Crystal & System & Theory & Shortest Mg-Cu distance from the solute [Å] & Bader charge of the Mg solute [e] & Voronoi volume of the Mg solute [Å³] \\
\hline
Mg at the Σ11 (113)[1$\bar{1}$0] symmetric tilt grain boundary of fcc Cu & most favorable segregation site, 1 solute per 0.85 nm² & r²SCAN & 2.59 & 1.59 & 13.0 \\